DFT results

- Mg<sub>4</sub>ZnS<sub>5</sub> in R3m, rhombohedral, +1.5% uniaxial strain along [11-20], other dimensions held: HSE calculated E<sub>g</sub> (direct) 3.801 eV, elastic strain energy 1.420 meV per atom, uniaxial normal stress (compression negative) 1.470 GPa
- SnGeSSe<sub>3</sub> in P2<sub>1</sub>/m, monoclinic, +3% biaxial strain in the (100) plane: MACE-MPA-0+D3(BJ) (machine-learned potential) mean atomic volume 23.6 Å^3/atom
- Mn<sub>5</sub>PdCo<sub>6</sub> in Cmmm, orthorhombic: MACE-MPA-0 (machine-learned potential) lowest optical phonon frequency at Γ (imaginary shown as negative) 80.13 cm^-1
- W5Ta4Co in P4/mmm: GGA-PBEsol calculated VBM–CBM gap 0.00 eV
- Ru<sub>2</sub>Mn in P-3m1, trigonal, on the lattice of Fe2Mn: PBEsol+SOC electronic density of states near the Fermi level (within about 0.2 eV) 1.277 states/eV per atom, largest local magnetic moment (spin contribution) 1.372 Bohr magnetons, magnitude of the largest atomic orbital magnetic moment 0.018 Bohr magnetons
- PuRuB4 in Cmmm, +3% uniaxial strain along [010]: TM (remark: not the ground state) electronic density of states near the Fermi level (within about 0.4 eV) 0.644 states/eV per atom, spin polarization ratio near the Fermi energy 60.46 %, largest local magnetic moment (spin contribution) 4.508 Bohr magnetons
- RbNa5As2 in Immm, +1% biaxial strain in the (010) plane, other dimensions held: HSE average nearest-neighbor distance 3.029 Å, shortest Rb nearest-neighbour distance 3.826 Å, longest Rb–X distance (X = first-shell neighbor) 3.887 Å
- Ca<sub>2</sub>Pt<sub>4</sub>AgSb<sub>3</sub> in P-4m2, tetragonal: r2SCAN+rVV10 (remark: doubtful: it includes the strain energy of another functional's geometry) ΔE<sub>f</sub> -0.71 eV per atom
- Ta<sub>6</sub>FeSb<sub>2</sub> in P-62m, hexagonal: GGA-PBEsol K<sub>0</sub> 197 GPa
- Rh<sub>8</sub>Ag in I4/mmm, tetragonal: r²SCAN D<sub>calc</sub> 11.94 g/cm^3, average nearest-neighbor distance 2.618 Å, cell parameter a 9.825 Å, c-axis lattice parameter 2.683 Å, mean Rh-site bond distance (CN = 10) 2.672 Å
- Cd<sub>4</sub>HgS<sub>4</sub>Te in Cm, monoclinic: MACE-MPA-0 (machine-learned potential) ΔE<sub>f</sub> -0.51 eV per atom
- BaCa2Pb in Cmcm: WC (remark: doubtful: it includes the strain energy of another functional's geometry) ΔE<sub>f</sub> -0.42 eV per atom
- Sr<sub>12</sub>Ag<sub>2</sub>AlIn in Cmmm, orthorhombic: GGA-PBEsol mean atomic volume 40.7 Å^3/atom
- RbIrBiO<sub>6</sub> in P312, trigonal: OFR2 electronic density of states near the Fermi level (within about 0.2 eV) 0.608 states/eV per atom, spin polarization ratio near the Fermi energy 52.67 %, largest local magnetic moment (spin contribution) 0.560 Bohr magnetons
- molybdenum mononitride in Pnma, orthorhombic, -2.4% uniaxial strain along [001], other dimensions held: MGGAC calculated VBM–CBM gap 0.00 eV [measured: unstrained MoN (hexagonal, ordered, P63mc): band gap = 0 eV (a metal, no gap)]
- Ce2Ru2Al2C in C2/m, -1.5% uniaxial strain along [100], other dimensions held: HSEsol calculated VBM–CBM gap 0.00 eV
- TiPdGe in P-62m, hexagonal, +2% uniaxial strain along [1-100], other dimensions held: HSE calculated VBM–CBM gap 0.00 eV
- LaYFe<sub>2</sub>CGe<sub>2</sub> in Cm, monoclinic: PET-OMat-S (machine-learned potential) mean atomic volume 17.3 Å^3/atom
- Mg<sub>3</sub>La<sub>3</sub>Pt<sub>2</sub>Pd in P-62m, hexagonal: MS1 mean atomic volume 23.4 Å^3/atom
- lithium aluminum selenide in I-42d, tetragonal, -2.4% uniaxial strain along [100], other dimensions held: GGA-PBEsol electron effective mass 0.39 mₑ
- TiNbSn<sub>2</sub>S<sub>8</sub> in P2/m, monoclinic: BEEF-vdW electronic density of states near the Fermi level (within about 0.4 eV) 0.323 states/eV per atom
- Sr<sub>4</sub>CaCd in P4/mmm, tetragonal: GGA-PBEsol K<sub>0</sub> 16 GPa
- Ni<sub>3</sub>Si<sub>4</sub> in C2/m, monoclinic: SevenNet-l3i5 (machine-learned potential) ΔE<sub>f</sub> -0.43 eV per atom
- beta-tungsten(VI) oxide in Pbcn, orthorhombic, +2.4% uniaxial strain along [001]: HSE cell parameter a 7.714 Å, unit-cell edge length b 7.452 Å, c-axis lattice parameter 7.737 Å, D<sub>calc</sub> 6.924 g/cm^3, average nearest-neighbor distance 1.783 Å, shortest W nearest-neighbour distance 1.758 Å [measured: unstrained WO3 (orthorhombic, Pbcn): density = 7160 kg/m³ (298 K)]